Calculated properties

1. amorphous indium gallium zinc oxide with an atomic ratio of In:Ga:Zn = 4:2:3, O atom (bonded to 2 In and 1 Zn; 2.95 Å from the defect) at an O vacancy holding one H (charge +1; as H on metal; the missing O was bonded to 1 In, 1 Ga and 2 Zn; nearest metals Ga at 1.7 Å, Zn at 2.1 Å, In at 2.5 Å, Zn at 2.8 Å and Zn at 3.5 Å): LAK on r²SCAN geometries (remark: such values missed their lab check; a learned potential made the glass) ¹⁷O C_Q 4.25 MHz
2. α-quartz SiO2 (space group P3221), F on O's site next to interstitial H, charge -1, spin 1/2, about C1 symmetry, nucleus: O with 2 Si at 1.59 to 1.71 Å, 3.02 Å from the atom with the most spin: HSE06 hybrid DFT (remark: this charge is never the stable one) smallest-magnitude principal value of the ¹⁷O hyperfine tensor -6.93 MHz, ¹⁷O A-tensor eigenvalue of intermediate magnitude -7.06 MHz, principal component of A(¹⁷O) with the largest absolute value -16.7 MHz, core-polarization contribution to the ¹⁷O isotropic hyperfine coupling constant 1.99 MHz